{"compound": "SnBe2SiP4", "space_group": "I-4, No. 82", "system": "600 K", "method": "r2SCAN", "wavenumber below which modes carry 50% of the heat in a polycrystal with 100 nm grains [1/cm]": 92, "wavenumber below which modes carry 90% of the heat in a polycrystal with 100 nm grains [1/cm]": 234}
{"compound": "Sr2CuZn2P3", "space_group": "P63/mmc", "system": "at 300 K", "method": "r2SCAN", "wavenumber below which modes carry 50% of the heat in a polycrystal with 100 nm grains [1/cm]": 80, "wavenumber below which modes carry 90% of the heat in a polycrystal with 100 nm grains [1/cm]": 127}
{"compound": "ZnSmPO", "space_group": "R-3m, No. 166", "system": "600 K", "method": "r2SCAN", "wavenumber below which modes carry 50% of the heat in a polycrystal with 100 nm grains [1/cm]": 73, "wavenumber below which modes carry 90% of the heat in a polycrystal with 100 nm grains [1/cm]": 139}
{"compound": "Al2MnSeS3", "space_group": "P1, No. 1", "system": "300 K", "method": "r2SCAN", "wavenumber below which modes carry 50% of the heat in a polycrystal with 100 nm grains [1/cm]": 59, "wavenumber below which modes carry 90% of the heat in a polycrystal with 100 nm grains [1/cm]": 139}
{"compound": "AlBa2GeP", "space_group": "P21/m, No. 11", "system": "300 K", "method": "r2SCAN+rVV10", "wavenumber below which modes carry 50% of the heat in a polycrystal with 100 nm grains [1/cm]": 52, "wavenumber below which modes carry 90% of the heat in a polycrystal with 100 nm grains [1/cm]": 117}
{"compound": "Sn2O3", "space_group": "R-3, No. 148", "system": "300 K", "method": "r2SCAN+rVV10", "wavenumber below which modes carry 50% of the heat in a polycrystal with 100 nm grains [1/cm]": 61, "wavenumber below which modes carry 90% of the heat in a polycrystal with 100 nm grains [1/cm]": 151}
{"compound": "KZn4SbO7", "space_group": "P63mc", "system": "at 300 K", "method": "r2SCAN", "wavenumber below which modes carry 50% of the heat in a polycrystal with 100 nm grains [1/cm]": 69, "wavenumber below which modes carry 90% of the heat in a polycrystal with 100 nm grains [1/cm]": 162}
{"compound": "LiNaS", "space_group": "P4/nmm, No. 129", "system": "600 K", "method": "r2SCAN", "wavenumber below which modes carry 50% of the heat in a polycrystal with 100 nm grains [1/cm]": 106, "wavenumber below which modes carry 90% of the heat in a polycrystal with 100 nm grains [1/cm]": 353}
{"compound": "wurtz-kesterite ZnCu2SiS4", "system": "300 K", "method": "r2SCAN", "wavenumber below which modes carry 50% of the heat in a polycrystal with 100 nm grains [1/cm]": 51, "wavenumber below which modes carry 90% of the heat in a polycrystal with 100 nm grains [1/cm]": 82}
{"compound": "CrIn2Te4", "space_group": "P-3m1, No. 164", "system": "300 K", "method": "r2SCAN+rVV10", "wavenumber below which modes carry 50% of the heat in a polycrystal with 100 nm grains [1/cm]": 42, "wavenumber below which modes carry 90% of the heat in a polycrystal with 100 nm grains [1/cm]": 66}
{"compound": "VYOSe2", "space_group": "C2/m, No. 12", "system": "600 K", "method": "r2SCAN", "wavenumber below which modes carry 50% of the heat in a polycrystal with 100 nm grains [1/cm]": 69, "wavenumber below which modes carry 90% of the heat in a polycrystal with 100 nm grains [1/cm]": 166}
{"compound": "InSbSe2", "space_group": "R-3m", "system": "at 300 K", "method": "r2SCAN+rVV10", "wavenumber below which modes carry 50% of the heat in a polycrystal with 100 nm grains [1/cm]": 44, "wavenumber below which modes carry 90% of the heat in a polycrystal with 100 nm grains [1/cm]": 110}
{"compound": "Fe4NiCuO8", "space_group": "C2/m, No. 12", "system": "600 K", "method": "r2SCAN+U", "wavenumber below which modes carry 50% of the heat in a polycrystal with 100 nm grains [1/cm]": 93, "wavenumber below which modes carry 90% of the heat in a polycrystal with 100 nm grains [1/cm]": 241}
{"compound": "alpha-MoHg2O4", "system": "600 K", "method": "r2SCAN+rVV10", "wavenumber below which modes carry 50% of the heat in a polycrystal with 100 nm grains [1/cm]": 38, "wavenumber below which modes carry 90% of the heat in a polycrystal with 100 nm grains [1/cm]": 595}
{"compound": "Zn2Na2Si2O7", "space_group": "Ama2, No. 40", "system": "300 K", "method": "r2SCAN", "wavenumber below which modes carry 50% of the heat in a polycrystal with 100 nm grains [1/cm]": 62, "wavenumber below which modes carry 90% of the heat in a polycrystal with 100 nm grains [1/cm]": 147}
{"compound": "Sr6YFeB6O18", "space_group": "R-3, No. 148", "system": "600 K", "method": "r2SCAN+U", "wavenumber below which modes carry 50% of the heat in a polycrystal with 100 nm grains [1/cm]": 55, "wavenumber below which modes carry 90% of the heat in a polycrystal with 100 nm grains [1/cm]": 209}
{"compound": "GaNiZrLi", "space_group": "F-43m, No. 216", "system": "600 K", "method": "r2SCAN", "wavenumber below which modes carry 50% of the heat in a polycrystal with 100 nm grains [1/cm]": 119, "wavenumber below which modes carry 90% of the heat in a polycrystal with 100 nm grains [1/cm]": 175}
{"compound": "MnFeSe2", "space_group": "P-4m2", "system": "at 300 K", "method": "r2SCAN+rVV10", "wavenumber below which modes carry 50% of the heat in a polycrystal with 100 nm grains [1/cm]": 54, "wavenumber below which modes carry 90% of the heat in a polycrystal with 100 nm grains [1/cm]": 166}
{"compound": "Mg2VSbO6", "space_group": "R3", "system": "at 300 K", "method": "r2SCAN", "wavenumber below which modes carry 50% of the heat in a polycrystal with 100 nm grains [1/cm]": 110, "wavenumber below which modes carry 90% of the heat in a polycrystal with 100 nm grains [1/cm]": 297}
{"compound": "ZnBaO2", "space_group": "Cmcm, No. 63", "system": "600 K", "method": "r2SCAN", "wavenumber below which modes carry 50% of the heat in a polycrystal with 100 nm grains [1/cm]": 68, "wavenumber below which modes carry 90% of the heat in a polycrystal with 100 nm grains [1/cm]": 267}
{"compound": "4H-SnS2", "system": "600 K", "method": "r2SCAN+rVV10", "wavenumber below which modes carry 50% of the heat in a polycrystal with 100 nm grains [1/cm]": 67, "wavenumber below which modes carry 90% of the heat in a polycrystal with 100 nm grains [1/cm]": 150}
{"compound": "MnCu2GeS4", "space_group": "I-42m, No. 121", "system": "600 K", "method": "r2SCAN", "wavenumber below which modes carry 50% of the heat in a polycrystal with 100 nm grains [1/cm]": 47, "wavenumber below which modes carry 90% of the heat in a polycrystal with 100 nm grains [1/cm]": 101}
{"compound": "NiBaTeO6", "space_group": "P312, No. 149", "system": "600 K", "method": "r2SCAN+U", "wavenumber below which modes carry 50% of the heat in a polycrystal with 100 nm grains [1/cm]": 88, "wavenumber below which modes carry 90% of the heat in a polycrystal with 100 nm grains [1/cm]": 274}
{"compound": "LiEuPS4", "space_group": "I41/acd", "system": "at 300 K", "method": "r2SCAN", "wavenumber below which modes carry 50% of the heat in a polycrystal with 100 nm grains [1/cm]": 30, "wavenumber below which modes carry 90% of the heat in a polycrystal with 100 nm grains [1/cm]": 101}